Crystal & Symmetry & Method & Remark & Result \\
\hline
BaAg$_2$GeS$_4$ & No. 121 & r2SCAN meta-GGA & - & ΔE$_{rxn}$ for S(s) loss 0.72 eV per S atom; weight loss as sulfur in the first decomposition step 11.6 % \\
sulvanite Cu3VS4 & P-43m & r2SCAN meta-GGA & - & ΔE$_{rxn}$ for S(s) loss 1.01 eV per S atom; weight loss as sulfur in the first decomposition step 23.1 % \\
SrCuScS$_3$ & No. 63 & r2SCAN+rVV10 & - & ΔE$_{rxn}$ for S(s) loss 1.29 eV per S atom; weight loss as sulfur in the first decomposition step 5.5 % \\
tetragonal chalcocite (dicopper sulfide) & - & r2SCAN meta-GGA & the crystal is unstable & ΔE$_{rxn}$ for S(s) loss 0.59 eV per S atom \\
RbCuZrS$_3$ & No. 65 & r2SCAN+rVV10 & the crystal is unstable & ΔE$_{rxn}$ for S(s) loss 1.78 eV per S atom \\
Pb$_3$P$_2$S$_8$ & No. 198 & r2SCAN+rVV10 & - & ΔE$_{rxn}$ for S(s) loss 0.14 eV per S atom; weight loss as sulfur in the first decomposition step 3.4 % \\
sodium orthothiostannate (Na$_4$SnS$_4$) & No. 114 & r2SCAN+rVV10 & - & ΔE$_{rxn}$ for S(s) loss 1.37 eV per S atom; weight loss as sulfur in the first decomposition step 18.9 % \\
CaAl$_3$GeS$_5$ & No. 164 & r2SCAN meta-GGA & the crystal is unstable & ΔE$_{rxn}$ for S(s) loss 1.93 eV per S atom \\
Ga2HfS4 & P63/mmc & r2SCAN+rVV10 & - & ΔE$_{rxn}$ for S(s) loss 1.54 eV per S atom; weight loss as sulfur in the first decomposition step 14.4 % \\
Cu2HfTeS2 & C2/m & r2SCAN meta-GGA & the crystal is unstable & ΔE$_{rxn}$ for S(s) loss 0.31 eV per S atom \\
Ba3TiS5 & I4/mcm & r2SCAN+rVV10 & - & ΔE$_{rxn}$ for S(s) loss 1.90 eV per S atom; weight loss as sulfur in the first decomposition step 5.2 % \\
YInS$_2$ & No. 166 & r2SCAN+rVV10 & the crystal is unstable & ΔE$_{rxn}$ for S(s) loss 0.89 eV per S atom \\
Rb2Ac3AsS4 & R-3m & r2SCAN+rVV10 & the crystal is unstable & ΔE$_{rxn}$ for S(s) loss 3.73 eV per S atom \\
RbCuHfS3 & Cmcm & r2SCAN+rVV10 & - & ΔE$_{rxn}$ for S(s) loss 1.82 eV per S atom; weight loss as sulfur in the first decomposition step 5.0 % \\
LaScS3 & Pnma & r2SCAN+rVV10 & - & ΔE$_{rxn}$ for S(s) loss 2.63 eV per S atom; weight loss as sulfur in the first decomposition step 2.9 % \\
KInZrS$_4$ & No. 11 & r2SCAN meta-GGA & - & ΔE$_{rxn}$ for S(s) loss 0.94 eV per S atom; weight loss as sulfur in the first decomposition step 3.0 % \\
CuScS$_2$ & No. 156 & r2SCAN+rVV10 & - & ΔE$_{rxn}$ for S(s) loss 0.97 eV per S atom; weight loss as sulfur in the first decomposition step 9.3 % \\
CsCuHfS$_3$ & No. 63 & r2SCAN+rVV10 & - & ΔE$_{rxn}$ for S(s) loss 1.75 eV per S atom; weight loss as sulfur in the first decomposition step 4.5 % \\
LuAcS$_3$ & No. 62 & r2SCAN meta-GGA & the crystal is unstable & ΔE$_{rxn}$ for S(s) loss 3.41 eV per S atom \\
ZrSnS3 & Pnma & r2SCAN+rVV10 & - & ΔE$_{rxn}$ for S(s) loss 1.12 eV per S atom; weight loss as sulfur in the first decomposition step 10.5 % \\
CsCeCuS$_3$ & No. 63 & r2SCAN+rVV10 & - & ΔE$_{rxn}$ for S(s) loss 1.24 eV per S atom; weight loss as sulfur in the first decomposition step 7.4 % \\
InSbS$_3$ & No. 62 & r2SCAN+rVV10 & - & ΔE$_{rxn}$ for S(s) loss 0.57 eV per S atom; weight loss as sulfur in the first decomposition step 14.5 % \\